[PBEsol] TiCu₆GeSe₈ (space group I4̄m2, no. 119), neutral selenium monovacancy (V_Se) (next to 3 Cu and 1 Ti), 32-site supercell, all Δμ = 0 relative to the elemental phases: formation energy E_f = 2.2 eV